Calculated properties

Compound & Space group & Method & Remark & Electronic thermal conductivity from the Wiedemann–Franz law at 300 K [W/mK] & Pugh ratio (K/G) & Longitudinal sound velocity [km s⁻¹] & Shear wave velocity [km s⁻¹] & Average speed of sound [km s⁻¹] & Debye temperature (Θ_D) [K] & Glass limit of κ_lat [W/mK] & experiment \\
\hline
Ti3GeC2 & No. 194 & r²SCAN & metallic, and in good metals electrons carry most of the heat & 43 & 1.37 & 8.28 & 5.04 & 5.57 & 718 & 1.9 & longitudinal speed of sound = 8230 m/s (312 MAX phase), transverse speed of sound = 5063 m/s (312 MAX phase), Debye temperature = 637 K (312 MAX phase, calorimetric) \\